Al3AuCu2Zr3 (space group P-62m) was studied in r2SCAN meta-GGA, where its field gradient Vzz (Zr) equals -8.66 ×10²¹ V/m², its field gradient's asymmetry (Zr) equals 0.57, its quadrupole coupling size (Zr) equals 36.9 MHz, its highest NQR line (Zr) equals 10.5 MHz, its field gradient Vzz (Cu) equals -3.66 ×10²¹ V/m² and its field gradient's asymmetry (Cu) equals 0.00.
Within r2SCAN meta-GGA, Na3O3SV (space group R3c) is found to have a field gradient Vzz (Na) of -1.20 ×10²¹ V/m², a field gradient's asymmetry (Na) of 0.12, a quadrupole coupling size (Na) of 3.01 MHz, a highest NQR line (Na) of 1.51 MHz, a field gradient Vzz (V) of 4.88 ×10²¹ V/m² and a field gradient's asymmetry (V) of 0.00.
Within r2SCAN meta-GGA, FLaO4W (space group C2/m) is found to have a field gradient Vzz (La) of -9.89 ×10²¹ V/m², a field gradient's asymmetry (La) of 0.03, a quadrupole coupling size (La) of 49.3 MHz, a highest NQR line (La) of 10.6 MHz, a field gradient Vzz (W) of 16.3 ×10²¹ V/m² and a field gradient's asymmetry (W) of 0.40.
Sr4CaB3N6 (space group Im-3m) was studied in r2SCAN meta-GGA, where its field gradient Vzz (Sr) equals -5.33 ×10²¹ V/m², its field gradient's asymmetry (Sr) equals 0.00, its quadrupole coupling size (Sr) equals 39.3 MHz, its highest NQR line (Sr) equals 6.55 MHz, its field gradient Vzz (Ca) equals 0.00 ×10²¹ V/m² and its field gradient Vzz (B) equals -3.49 ×10²¹ V/m².